Computed values

DFT (LDA) gives Cs₂GeCl₂I₂ (space group I4/mmm) a direction-averaged hole mass mh (harmonic mean) of 0.403 m₀.

DFT (PBEsol) predicts that Ga₄B₃P₇ (space group R3m) has a direction-averaged hole mass mh (harmonic mean) of 0.256 m₀, a polycrystalline shear modulus in the Voigt-Reuss-Hill approximation of 72.78 GPa, a modulus of elasticity (Hill average) of 177.8 GPa, a C11 of 197.5 GPa and a C12 of 53.05 GPa.

r2SCAN+D3(BJ)-ATM predicts that Ba₄P₂S (space group Cmce) has a direction-averaged hole mass mh (harmonic mean) of 0.598 m₀ and an ω_max(Γ) of the simulation cell of 299.2 cm⁻¹.

optB88-vdW gives FrRbCuAgTe₂ (space group C2/m) (remark: doubtful: the gap is so narrow that the bands may be inverted) a direction-averaged hole mass mh (harmonic mean) of 0.104 m₀.

DFT (r2SCAN) predicts that PbMgSnTe3 (space group Imm2) has a direction-averaged hole mass mh (harmonic mean) of 0.138 m₀.

r2SCAN-L gives CaAl₂As₂ (space group R-3m) a direction-averaged hole mass mh (harmonic mean) of 0.204 m₀.

DFT (PBEsol) predicts that strontium hexafluorotitanate (SrTiF₆) (space group R-3m) (remark: doubtful) has a direction-averaged hole mass mh (harmonic mean) of 2.813 m₀.

HLE16 predicts that AgPbSb (space group F-43m) (remark: doubtful: the gap is so narrow that the bands may be inverted) has a direction-averaged hole mass mh (harmonic mean) of 0.373 m₀.

DFT (LDA) gives YGaN2 (space group I-42d) a direction-averaged hole mass mh (harmonic mean) of 1.022 m₀.

hybrid DFT (HSE06) predicts that AgZnNO4 (space group I-4) (remark: doubtful) has a direction-averaged hole mass mh (harmonic mean) of 4.209 m₀.

MGGAC predicts that ordered BaSe₀.₅S₀.₂₅Te₀.₂₅ (space group Pmmm) has a direction-averaged hole mass mh (harmonic mean) of 0.627 m₀.

DFT (r2SCAN) predicts that Rb₂AlH₅ (space group P4/mmm) has a direction-averaged hole mass mh (harmonic mean) of 1.025 m₀.

DFT (LDA) predicts that CaSnN₂ (space group I-42d) has a direction-averaged hole mass mh (harmonic mean) of 0.676 m₀.

HLE16 predicts that Ag₃AuSe₂ (space group R32) has a direction-averaged hole mass mh (harmonic mean) of 1.242 m₀.

LDA+U gives NaBHfO₄ (space group I-4) a direction-averaged hole mass mh (harmonic mean) of 3.061 m₀.

DFT (LDA) predicts that ordered Cd₀.₅Zn₀.₅Al₂O₄ (space group F-43m) (remark: doubtful) has a direction-averaged hole mass mh (harmonic mean) of 0.886 m₀.

DFT (r2SCAN) predicts that CaMgS₂O₈ (space group R-3) (remark: doubtful) has a direction-averaged hole mass mh (harmonic mean) of 3.483 m₀.

DFT (PBEsol) gives Pb₄MgTeSe₄ (space group I4/m) a direction-averaged hole mass mh (harmonic mean) of 0.260 m₀, a polycrystalline shear modulus in the Voigt-Reuss-Hill approximation of 25.79 GPa, a modulus of elasticity (Hill average) of 65.83 GPa, a C11 of 106.9 GPa and a C12 of 26.13 GPa.

DFT (r2SCAN) gives RbMgAsBr₆ (space group P312) (remark: doubtful) a direction-averaged hole mass mh (harmonic mean) of 5.725 m₀.

LMBJ gives PbSi₅ (space group C2/m) a direction-averaged hole mass mh (harmonic mean) of 0.188 m₀.

TASK predicts that ordered Ga₀.₂Al₀.₈Sb (space group I-4m2) has a direction-averaged hole mass mh (harmonic mean) of 0.199 m₀.

DFT (r2SCAN) gives Mg₂Cd₂Zn₂Se₃S₃ (space group P1) a direction-averaged hole mass mh (harmonic mean) of 0.430 m₀, an ω_max(Γ) of the simulation cell of 348.9 cm⁻¹ and a mixing enthalpy with respect to Cm MgCdZnSe₃ and Cm MgCdZnS₃ of 1.625 meV per atom.

TM gives Sr₂AgAuO₄ (space group C2/m) a direction-averaged hole mass mh (harmonic mean) of 0.629 m₀ and a mixing enthalpy with respect to C2/m SrAuO₂ and C2/m SrAgO₂ of 23.43 meV per atom.

MS-B86bl predicts that NaTaN₂ (space group I-42d) has a direction-averaged hole mass mh (harmonic mean) of 1.331 m₀.

TASK gives BaSrSi (space group F-43m) (remark: doubtful) a direction-averaged hole mass mh (harmonic mean) of 0.810 m₀.

DFT (LDA) gives ordered In₀.₂Ga₀.₂Al₀.₆Sb (space group Imm2) a direction-averaged hole mass mh (harmonic mean) of 0.090 m₀.

DFT (LDA) gives beta-SrCN2 (space group R-3m) (at 2 GPa) a direction-averaged hole mass mh (harmonic mean) of 0.836 m₀.

DFT (PBEsol) gives SrTiCl₆ (space group R-3m) (remark: doubtful) a direction-averaged hole mass mh (harmonic mean) of 4.205 m₀.

DFT (PBEsol) predicts that Tl₂AgBiCl₆ (space group Fm-3m) has a direction-averaged hole mass mh (harmonic mean) of 0.385 m₀.

TASK gives ordered PbS₀.₂₅Se₀.₅Te₀.₂₅ (space group Cmmm) (remark: doubtful) a direction-averaged hole mass mh (harmonic mean) of 0.145 m₀.

mTASK predicts that AgCuAl₂Se₄ (space group I-42m) has a direction-averaged hole mass mh (harmonic mean) of 0.630 m₀.

SCAN+rVV10 predicts that In2PbCl2Br2 (space group C2/m) has a direction-averaged hole mass mh (harmonic mean) of 0.788 m₀.